Formula  Symmetry  Case  Theory  Remark  Result  experiment
MoN2F4  P-1, #2  uniaxial strain ∥ [100]: -0.8%  HISS  -  calculated energy band gap 3.34 eV  -
BaTl2S4  Cccm, #66  -  PET-OMat-S (machine-learned potential)  without LO-TO splitting  highest phonon wavenumber at q = 0 (without LO–TO splitting) 304 cm^-1  -
MgZn4SeTe4  Imm2, #44  -  PBEsol  -  calculated smallest direct gap 1.327 eV  -
TiPdNiAu  I-4m2  -  PBEsol  -  room-temperature resistivity 10.7 μΩ cm  -
InMnP  P4/nmm, #129  using the MgMnP cell parameters  PBEsol  -  average DOS within approximately ±0.2 eV of the Fermi level 0.918 states/eV per atom; spin polarisation near the Fermi level -50.68 %; maximum local spin moment 0.549 μB  -
InB4NAs4  R3m, #160  -  vdW-DF  doubtful: it includes the strain energy of another functional's geometry  formation enthalpy 0.01 eV atom⁻¹  -
NaLaIn2Br6  R3, #146  -  PBEsol  -  calculated smallest direct gap 2.923 eV  -
selenium oxydifluoride  P21/m, #11  -  r2SCAN+D3(BJ)  doubtful  a 4.062 Å; cell parameter along the b axis 7.256 Å  -
InSc  P4/mmm  -  LDA  -  volume 20.6 Å^3/atom  -
Rb2Cs2HgP2  R-3m  -  PBEsol  -  m_h* (harmonic average over directions) 1.851 mₑ; VRH shear modulus G 7.04 GPa; modulus of elasticity (Hill average) 18.21 GPa; C11 25.44 GPa; C12 10.72 GPa  -
thallium(I) orthovanadate  Imm2, #44  uniaxial strain ∥ [100]: -0.75%  evGW@r2SCAN  doubtful: the step to a band edge, which was taken from another method's bands, may not hold here  calculated energy band gap 3.89 eV  -
YRu2GeAs  I4mm, #107  -  HSE06  -  formation enthalpy -0.92 eV atom⁻¹  -
2H-tungsten telluride  -  -  r2SCAN+rVV10  -  a 3.539 Å; c-axis lattice parameter 14.21 Å; mass density 9.457 g/cm3; mean nearest-neighbour distance 2.723 Å; shortest Te–X distance (X in the first shell) 2.723 Å; maximum distance from Te to its first-shell neighbors 2.723 Å  WTe2 (Pmn21): density = 9.43 g/cm³
Ca2Mg2AsS2Cl  Imm2, #44  -  WC  -  calculated smallest direct gap 1.853 eV  -
Al3Tl2P3S3  Pm, #6  -  r2SCAN+SOC  -  volume 23.7 Å^3/atom  -
Cd3Se2Te  Pmm2, #25  -  PBEsol  -  mass density 5.738 g/cm3; mean nearest-neighbour distance 2.667 Å; a 4.403 Å; cell parameter along the b axis 13.21 Å; c-axis lattice parameter 6.197 Å; mean distance d_avg of the 4 nearest atoms from the Cd site 2.694 Å  -
SrH2PbO2BrCl  Cm, #8  -  r²SCAN  without LO-TO splitting  highest phonon wavenumber at q = 0 (without LO–TO splitting) 3766 cm^-1  -
ZrHfS3Te  P3m1, #156  -  rVV10  without LO-TO splitting  highest phonon wavenumber at q = 0 (without LO–TO splitting) 311 cm^-1  -
YGaO2S  P4mm, #99  -  SevenNet-0 (machine-learned potential)  -  minimum optical phonon frequency ω_min at the Γ point (imaginary modes negative) 133.2 cm^-1  -
AcInSe2  R-3m, #166  -  PBEsol  -  θ_D from elastic constants 170.8 K  -
Ir5Co  P4/mmm, #123  -  PET-OMat-S (machine-learned potential)  -  volume 13.9 Å^3/atom  -
KF2  I4/mmm, #139  -  PBEsol  -  volume 16.4 Å^3/atom  -
Cs2PbBr4  C2/m, #12  (010)-plane biaxial strain: -2%  PBEsol  -  energy difference ΔE with respect to the unstrained lattice 2.705 meV per atom; average in-plane stress (σ_xx + σ_yy)/2 (tensile > 0) -0.570 GPa  -
Rb2TlI3  Immm, #71  (001)-plane biaxial strain: -1.5%  r²SCAN  without LO-TO splitting  highest phonon wavenumber at q = 0 (without LO–TO splitting) 97 cm^-1  -